Simulation summary

Mn2Co2RhIrAl2 (P-4m2) by r²SCAN + SOC -> orbital moment per Mn atom (M ∥ c) 0.049 Bohr magnetons, orbital moment per Ir atom (M ∥ c) -0.051 Bohr magnetons, Mn orbital magnetic moment (spin quantization axis along [110]) 0.048 Bohr magnetons
Zr2FePt3Si4 (P-4m2, tetragonal) by r²SCAN + SOC -> m_orb(Fe) for M ∥ a 0.041 Bohr magnetons